Computed values

## PH<sub>2</sub>⁺ + Cl + 2e⁻ channel in electron ionization of gaseous PH<sub>2</sub>Cl
CCSD(T)//ωB97X-D3(BJ) results
remark: not checked against measurements
thermochemical threshold E<sub>th</sub>(0 K): 13.04 eV

## amorphous In-Ga-Zn oxide (In:Ga:Zn = 4:2:3), In atom (bonded to 5 O and 1 H; to 6 O without the defect; 2.00 Å from the defect) at an O vacancy holding one H (charge +1; as H on metal; the missing O was bonded to 2 In and 2 Zn; nearest metals In at 2.0 Å, Zn at 2.2 Å, In at 2.3 Å, Zn at 2.6 Å and In at 3.4 Å)
r2SCAN meta-GGA results
remark: such values missed their lab check, which had only other elements; a learned potential made the glass
¹¹⁵In nuclear quadrupole coupling constant (C_Q): 144 MHz
EFG asymmetry parameter η: 0.56

## gaseous Sb(vinyl), name: vinylantimony
ωB97M-V//ωB97X-D3(BJ) results
Sb 5p weight in the hole orbital created by vertical ionization: 86 %
C 2p weight in the hole orbital created by vertical ionization: 14 %
RMS radius of the orbital vacated by vertical ionization: 1.9 Å

## bare Ru(0001), HfI4 adsorbed on a full inhibitor layer of acetylacetone (enol) (bound by Hacac → C5H7O2* + ½ H2; 2.5 per nm²), 1.57 nm² cell
r²SCAN+rVV10 results
d<sub>min</sub>(I_molecule–H_inhibitor): 3.07 Å
precursor Hf height relative to the top of the undisturbed layer (highest heavy atom): 0.4 Å
Bader net charge of the adsorbate: 0.03 e

## CH<sub>3</sub>CC on Co(0001)
optB88-vdW//rev-vdW-DF2 results
remark: the same calculation in rev-vdW-DF2 missed its lab check
formation energy with CH<sub>4</sub>(g) and H<sub>2</sub>(g) as reference states: 2.86 eV

## Pt substituting for one Ti atom 1.3 Å beneath the Si-terminated (021) surface of C49-TiSi<sub>2</sub>, axes a < c < b, Pt relaxes off the site
rev-vdW-DF2 results
remark: the real surface would probably be partly covered by its own adatoms
height of Pt relative to the top atomic plane of the clean surface: -0.22 Å
distance of Pt from the ideal lattice position: 1.29 Å
closest platinum–silicon contact distance: 2.37 Å
Bader charge on Pt: -1.19 e
maximum host-atom displacement: 0.93 Å

## CHCHCHCCCHO* + O* → CCHCHCCCHO* + OH* step on the (211) surface of Rh
rev-vdW-DF2 results
C-H bond length in the transition state (breaking bond): 1.36 Å
forming H-O bond distance at the TS: 1.26 Å
imaginary frequency of the transition state (magnitude, rigid slab): 1486 1/cm
Bader charge on the adsorbate in the transition state (net): -1.44 e
zero-point energy contribution to the forward activation barrier: -0.12 eV

## InGaZnO<sub>4</sub> in a low-density amorphous state at 5.24 g/cm³, O atom (bonded to 1 Ga and 3 Zn at 1.90 to 2.02 Å), quenched sample no. 5, free of defects
r²SCAN with semicore states results
remark: such values missed their lab check; a learned potential made the glass
¹⁷O quadrupolar coupling constant C_Q: 2.35 MHz

## C on B's site beside C on N's site in free-standing monolayer h-BN
HSE06 hybrid DFT results
remark: not checked against measurements
formation energy when neutral (from graphite, α-B and N2 gas): 4.77 eV

## a shorted capacitor of polar (Pca21) Hf0.5Zr0.5O2 (001) between W(111) electrodes, 8 cation planes thick, ordered alloy, bcc W strained to fit the film, abrupt single-domain model, polarization counted from cubic fluorite, planes counted from the interface that the polarization points away from
r²SCAN+rVV10 results
remark: not checked against measurements; the electrode is strained by up to 6.7%
N(E<sub>F</sub>) in cation plane 1: 0.063 per eV per cation
N(E<sub>F</sub>) in cation plane 2: 0.0028 per eV per cation
N(E<sub>F</sub>) in cation plane 3: 0.00020 per eV per cation
N(E<sub>F</sub>) in cation plane 4: 2e-05 per eV per cation
N(E<sub>F</sub>) in cation plane 5: 5.6e-05 per eV per cation
N(E<sub>F</sub>) in cation plane 6: 0.00088 per eV per cation

## Cu_i in a-SiBCN:H (8% H), total charge +1, E<sub>F</sub> halfway between the band edges, sample mean over cells with the metal at each cell's lowest-energy site
PBEsol on r²SCAN geometries results
remark: not checked against measurements; the glass is a bond-switching model; the guest binds to a flaw of the glass in some cells; the glass settled further in some cells
solution energy with respect to elemental bulk Cu: 0.61 eV
E<sub>sol</sub> (ref. free Cu atom): -3.46 eV

## Pt adatom on freestanding h-BN monolayer with one B vacancy and 3 O substituents on its rim
RPBE on r²SCAN+rVV10 geometries results
remark: the same calculation in r2SCAN+rVV10 missed its lab check
binding energy at the most stable site, relative to the free atom (positive = bound): 1.09 eV
saddle-point energy for passing through, measured from the free-atom limit: 1.13 eV
lowest-energy-site energy with respect to an adatom on the pristine monolayer: -0.06 eV
ΔE<sub>TS</sub> for passing through the sheet (ref. adatom on pristine sheet): 2.16 eV

## SiH<sub>3</sub>SiH<sub>2</sub>SiH<sub>2</sub>(ads) → SiH<sub>2</sub>SiH<sub>2</sub>(ads) + SiH<sub>3</sub>(ads) on TaSi<sub>2</sub>(10-12) with Si termination
harmonic transition-state theory on rev-vdW-DF2 results
remark: this method missed its lab check on barriers
log10(k<sub>1</sub>/s⁻¹), forward step, T = 200 °C: 10.1
log10(k<sub>1</sub>/s⁻¹), forward step, T = 300 °C: 10.6
log10(k<sub>1</sub>/s⁻¹), forward step, T = 400 °C: 10.9

## wurtzite ZnO with Ca on 4.17% of the cation sites, stress-free, one quasi-random Zn46Ca2O48 cell, lowest unconstrained path found for polarization reversal in 48 formula units
r²SCAN+rVV10 results
remark: not checked against measurements
ferroelectric switching barrier: 60.8 meV per formula unit

## a free-standing (010) film of 6 cation layers cut from antipolar orthorhombic (Pbca) Hf0.5Zr0.5O2, indexed on a 10.0 × 5.2 × 5.1 Å cell, Hf and Zr in alternate planes, in-plane lattice relaxed, with areas as cut, bare
LDA on r²SCAN+rVV10 geometries results
remark: not checked against measurements
surface energy σ (mean of both faces): 1.95 J/m²
energy measured from that of the bulk P21/c monoclinic structure: 540.9 meV per cation
polymorph energy of the bulk from which the slab was cut, measured from the monoclinic (P21/c) bulk: 26.8 meV per cation
magnitude of the vacuum-level step across the film: 0.76 eV

## monoclinic (P21/c) Hf0.5Zr0.5O2 with Gd on 12.5% of the cation sites, Ce on 6.25% of the cation sites and compensating vacancies on 3.12% of the O sites, stress-free, one quasi-random Hf13Zr13Gd4Ce2O62 cell
HSE06 on r²SCAN+rVV10 geometries results
remark: not checked against measurements; the polar phase is strongly distorted; a more distorted form of the stress-free polar phase is lower; 4f levels left out
HOMO offset relative to the polar orthorhombic Pca2_1 phase, with levels aligned at the anions: -0.06 eV
CBM relative to the polar Pca21 phase's CBM, anion-aligned: -0.50 eV

## gas-phase reaction Ga(NH2)2(NMe2) → Ga(NH2)2 + NMe2
a collision-limit estimate on ωB97M(2)//PBE0-D3(BJ) results
remark: not checked against measurements
log10 k<sub>∞</sub> (s⁻¹), upper bound, 200 °C: -16.3
log10 k<sub>∞</sub> (s⁻¹), upper bound, 300 °C: -10.1
log10 k<sub>∞</sub> (s⁻¹), upper bound, 400 °C: -5.8

## gas-phase reaction Al(N(CH3)2)2Br → Al(N(CH3)2)2 + Br
a collision-limit estimate on CCSD(T)//PBE0-D3(BJ) with Lindemann falloff results
remark: not checked against measurements
log10 of the upper-bound rate coefficient in s⁻¹ (300 °C, 100 Pa N<sub>2</sub> buffer gas): -23.2

## PF on the Co/Si-terminated (100) surface of CoSi
rev-vdW-DF2 results
remark: this method missed its lab check
formation energy referenced to gas-phase HF, PH<sub>3</sub> and H<sub>2</sub>: -1.08 eV

## SiCl<sub>3</sub>CH<sub>3</sub> on Ir(111)
detailed balance with unit sticking on optB88-vdW//rev-vdW-DF2 results
remark: the same calculation in rev-vdW-DF2 missed its lab check on binding energies
desorption rate constant at 200 °C, log10(k/s⁻¹): 10.0
desorption rate constant at 300 °C, log10(k/s⁻¹): 10.9
desorption rate constant at 400 °C, log10(k/s⁻¹): 11.6

## gas-phase ion-pair formation e⁻ + GeMe3(NEt2) → GeMe3⁻ + NEt2⁺ (rearranged) + e⁻
r²SCAN-D4//ωB97X-D3(BJ) results
remark: not checked against measurements
thermochemical threshold E<sub>th</sub>(0 K): 7.00 eV

## H atom transfer from adsorbed CH<sub>2</sub>CHCHCH<sub>2</sub> to the Al-terminated θ-CuAl<sub>2</sub>(001) surface, leaving CH<sub>2</sub>CHCHCH*
rev-vdW-DF2 results
remark: not checked against measurements
ΔE<sub>rxn</sub> (species adsorbed separately): 0.49 eV

## the aqueous conversion of [Zn(P2O7)(H2O)4]²⁻ (octahedral, singlet, ligand bound by 2 phosphoryl O) to [Zn(P2O7)(H2O)5]²⁻ (octahedral, singlet, ligand bound by 1 phosphoryl O), balanced by liquid water; ligand, in any protonation state: pyrophosphate
r²SCAN-D4/SMD//B3LYP-D4 with no outer waters results
remark: not checked against measurements
ΔG⦵ at 25 °C: 22.2 kJ/mol

## free-standing SnO<sub>2</sub> in the rutile structure (P42/mnm, (100) slab, thickness = 2 cation layers), without adsorbed species
PBEsol on r²SCAN+rVV10 geometries results
remark: not checked against measurements
surface energy σ (mean of both faces): 1.26 J/m²
total energy referenced to the bulk rutile structure (space group P42/mnm): 1194.4 meV per cation
magnitude of the vacuum-level step across the film: 0.00 eV

## monoclinic ZrO<sub>2</sub>, space group P21/c, with Y on 9.38% and V on 9.38% of cation sites, 0 GPa, Zr<sub>26</sub>Y<sub>3</sub>V<sub>3</sub>O<sub>64</sub> quasirandom supercell, single configuration
r²SCAN+rVV10 results
ECN of Y: 6.5
mean Y bond length: 2.246 Å
ECN of Zr: 6.4
mean Zr bond length: 2.131 Å
ECN of V: 4.4
mean V bond length: 1.816 Å

## monoclinic hafnia, Li substituting for Hf, spin magnetic moments of 3 and 2 μB in charge states +2 and +1, respectively
r2SCAN meta-GGA results
remark: the same atoms are lower as another defect; the spin is unsure; one charge would lose its carrier to a band; depends on the cell's size; the host itself traps this carrier about as well; this method missed its lab check
(2+/1+) double donor level above the valence band: -0.18 eV
(2+/1+) double donor level below the conduction band: 4.76 eV

## H-terminated Si(001)-(2×1), reaction SnH4(g) + H* → SnH3* + H2(g) (exchange with a surface group; the two bonds swap partners) at a surface Ge atom next to Si, 2.36 nm² simulation cell
HSE06-D3(BJ)//r²SCAN+rVV10 results
remark: not checked against measurements
adsorption energy before reaction (negative if bound): -0.36 eV
overall reaction energy, from separated reactants to separated products: -0.78 eV
reaction energy excluding product desorption (separated reactants to adsorbed products): -0.84 eV
E<sub>des</sub> of the gaseous product: 0.07 eV

## gas-phase reaction SnEtCl3 → SnHCl3 + C2H4
transition-state theory on ωB97M-V//PBE0-D3(BJ) results
remark: not checked against measurements
log10[k∞(200 °C)/s⁻¹]: -22.3
log10[k∞(300 °C)/s⁻¹]: -16.2
log10[k∞(400 °C)/s⁻¹]: -11.8

## YAgPb (space group P-62m), r2SCAN-optimized geometry
HSE06 + Boltzmann transport with a constant mean free path results
remark: the same calculation in r2SCAN missed its lab check; so anisotropic that a polycrystal's value can lie far from the mean
ordinary Hall coefficient R<sub>0</sub> at 295 K in a weak field parallel to a (negative for electron-like carriers): -66.0 ×10⁻¹⁰ m³/C
295 K low-field ordinary Hall coefficient (B along c, electrons negative, holes positive): 136 ×10⁻¹⁰ m³/C
direction-averaged ordinary low-field Hall coefficient R<sub>H</sub> at 295 K (negative for electrons): 1.26 ×10⁻¹⁰ m³/C

## β-silicon nitride, complex of a Si vacancy and P substituting for Si, charge -3, atom: N with 1 P at 1.50 Å and 1 Si at 1.64 Å, 1.5 Å from the defect
r2SCAN meta-GGA results
ground-state q<sub>Bader</sub>(N): -2.14 e
change in N Bader charge relative to the perfect crystal: 0.17 e

## amorphous In-Zn oxide (In:Zn = 1:2), O atom (bonded to 2 In and 2 Zn; 3.27 Å from the defect) at interstitial H (charge +1; as a hydroxyl; nearest metals Zn at 2.3 Å, In at 2.6 Å, In at 2.8 Å, In at 2.9 Å and Zn at 3.2 Å)
r2SCAN meta-GGA results
remark: such values missed their lab check; a learned potential made the glass
¹⁷O quadrupolar coupling constant C_Q: -1.31 MHz
EFG asymmetry parameter η: 0.61

## clean bixbyite Y<sub>2</sub>O<sub>3</sub>(111) surface, O atom (in ClMoO2; bonded to Mo, and to Y of the surface) of reacted MoO2Cl2 (split into ClMoO2 (on O and Y) and Cl (on Y)), θ = 0.52 nm⁻²
r²SCAN+rVV10 results
remark: other products may be lower
oxygen–molybdenum bond length: 1.76 Å
O(adsorbate)-Y(surface) bond distance: 2.43 Å
height above the topmost non-hydrogen atom of the adsorbate-free surface: 1.4 Å